DFT results

formula  space group  case  method  remark  result
Cu₂CoSiO₅  C2/m  Fe substitutional on Co, 1 out of 4  PBEsol  doubtful: the moment doesn't fit the electron count, so bands are partly filled on this k-mesh  density of states within about 0.4 eV of the Fermi energy 0.448 states/eV per atom; near-EF spin polarization -37.03 %; net spin magnetic moment per cell 13.75 μ_B; largest local magnetic moment (spin contribution) 3.603 μ_B
B1 ScS  -  Y substitutional on Sc, 1 out of 27  HSE06  -  density of states within about 0.4 eV of the Fermi energy 0.402 states/eV per atom
TaIr  Pmma  -  HSE03  -  density of states within about 0.4 eV of the Fermi energy 0.652 states/eV per atom
Ru₃CuAl₄  Pmmm  Ga substitutional on Al (next to 6 Al and 8 Ru), 1 out of 16  r2SCAN+rVV10+SOC  -  density of states within about 0.4 eV of the Fermi energy 0.287 states/eV per atom
NbPd9Ag2  P4/mmm  neutral Pd-on-Ag antisite, 24-atom cell  PBEsol  -  density of states within about 0.4 eV of the Fermi energy 0.894 states/eV per atom
In₃Ga₃N₅As  Cm  S substitutional on N (site 4 of 5), 1 out of 15  r2SCAN  -  density of states within about 0.4 eV of the Fermi energy 0.082 states/eV per atom
ScHf2NiCu2Al3  Amm2  neutral Sc vacancy, 36-atom cell  PBEsol  -  density of states within about 0.4 eV of the Fermi energy 0.653 states/eV per atom
Cr₂₃C₆  Fm3̄m  B substitutional on C, 1 out of 6  PBEsol  -  density of states within about 0.4 eV of the Fermi energy 0.838 states/eV per atom
YMn₂Al₂C  P4/mmm  Si substitutional on C, 1 out of 4  PBEsol  -  density of states within about 0.4 eV of the Fermi energy 0.528 states/eV per atom; near-EF spin polarization -12.66 %; net spin magnetic moment per cell 6.172 μ_B; largest local magnetic moment (spin contribution) 1.354 μ_B
ordered Ta₂.₅Nb₀.₅Rh  P4̄m2  neutral vacancy on the Ta sublattice (site 1 of 2), simulation box of 32 atoms  TM  -  density of states within about 0.4 eV of the Fermi energy 0.763 states/eV per atom
Sc4Ir7Ge6  Im-3m  Ag substituting for Ir (6-fold site), 7.14% Ag  LDA (VWN)  -  density of states within about 0.4 eV of the Fermi energy 0.414 states/eV per atom
anti-rutile Ti₂N  -  W substitutional on Ti, 1 out of 16  v2-sregTM  -  density of states within about 0.4 eV of the Fermi energy 0.492 states/eV per atom
Mg₂NiCoSb₂  Ibam  -  r2SCAN  -  density of states within about 0.4 eV of the Fermi energy 0.421 states/eV per atom; near-EF spin polarization -18.84 %; largest local magnetic moment (spin contribution) 1.262 μ_B
CaHf₃Pd₁₂  P4/mmm  Zr substitutional on Hf (site 1 of 2), 1 out of 6  r2SCAN  -  density of states within about 0.4 eV of the Fermi energy 0.239 states/eV per atom
WSi₄C₅  R3m  neutral W interstitial, simulation box of 40 atoms  r2SCAN  -  density of states within about 0.4 eV of the Fermi energy 0.150 states/eV per atom
AgCu2Al5  Cm  neutral Cu vacancy (next to 2 Ag, 5 Al and 5 Cu), 24-atom cell  AM05  -  density of states within about 0.4 eV of the Fermi energy 0.304 states/eV per atom
Hf₄Ru₅Zn  P4/mmm  -  r2SCAN  -  density of states within about 0.4 eV of the Fermi energy 0.422 states/eV per atom
Li₃Tl  Fm3̄m  neutral vacancy on the Li sublattice (next to 8 Li), simulation box of 32 atoms  BLYP  -  density of states within about 0.4 eV of the Fermi energy 0.403 states/eV per atom
Ba₃Au₄Al₄  I4̄2m  Sr substitutional on Ba, 1 out of 9  PBEsol  -  density of states within about 0.4 eV of the Fermi energy 0.631 states/eV per atom
ZrIn6  Fm-3m  -  HSE12s  -  density of states within about 0.4 eV of the Fermi energy 0.481 states/eV per atom
La8Ge5Sn  I-4  As substituting for Ge (site 1 of 2), 1 in 10  PBEsol  -  density of states within about 0.4 eV of the Fermi energy 0.643 states/eV per atom
Nb₂CuZn₃  P6₃/mmc  -  r2SCAN  -  density of states within about 0.4 eV of the Fermi energy 0.808 states/eV per atom
ScAg3Zn2  P63/mmc  Hf substituting for Sc, 1 in 6  PBEsol  -  density of states within about 0.4 eV of the Fermi energy 0.506 states/eV per atom
Sn₃P₄  R3̄m  -  LDA  -  density of states within about 0.4 eV of the Fermi energy 0.315 states/eV per atom
Ba₄Sr₅Ir  I4/mmm  neutral vacancy on the Ba sublattice, simulation box of 30 atoms  OFR2  -  density of states within about 0.4 eV of the Fermi energy 1.186 states/eV per atom
Ti₂NiPtAl₁₀  I4/mmm  -  HSE06  -  density of states within about 0.4 eV of the Fermi energy 0.367 states/eV per atom; Hill-averaged shear modulus GH 59.28 GPa; E_VRH 153.1 GPa; maximum phonon frequency at Γ (simulation cell) 402.1 cm⁻¹; energy of mixing ΔE_mix (reference states: TiNiAl₅ and TiPtAl₅, both in space group P4/mmm) 2.748 meV/atom; Hill-averaged Poisson ratio 0.291
TiMo₂NbSe₈  Pmm2  neutral vacancy on the Se sublattice (next to 2 Mo and 1 Ti), simulation box of 24 atoms  PBEsol  -  density of states within about 0.4 eV of the Fermi energy 0.509 states/eV per atom
Zr4GaSnN2  P-6m2  -  r2SCAN  -  density of states within about 0.4 eV of the Fermi energy 0.394 states/eV per atom
YTi₂Co₃  P4/mmm  vanadium substitutional on Ti, 1 out of 8  r2SCAN  -  density of states within about 0.4 eV of the Fermi energy 0.508 states/eV per atom; near-EF spin polarization 45.34 %; net spin magnetic moment per cell 9.607 μ_B; largest local magnetic moment (spin contribution) 1.357 μ_B
NbVCu2Ge4  P4mm  neutral H interstitial, 32-atom cell  vdW-DF-C09  -  density of states within about 0.4 eV of the Fermi energy 0.343 states/eV per atom
RuAuZn₂  P4/mmm  neutral Ru antisite on the Au site, simulation box of 32 atoms  PBEsol  -  density of states within about 0.4 eV of the Fermi energy 0.624 states/eV per atom
FeNi₂S₄  I4₁/amd  neutral Ni antisite on the S site, simulation box of 28 atoms  PBEsol  -  density of states within about 0.4 eV of the Fermi energy 0.634 states/eV per atom; near-EF spin polarization -15.51 %; net spin magnetic moment per cell 2.995 μ_B; largest local magnetic moment (spin contribution) 1.669 μ_B